Computed values

| formula | symmetry | theory | remark | enthalpy of mixing ΔH_mix from the R-3m end members InGeTe and InPbTe [meV atom⁻¹] |
|---|---|---|---|---|
| In₄PbGe₃Te₄ | Cm, No. 8 | HSE06 | doubtful: it includes the strain energy of another functional's geometry | -2.668 |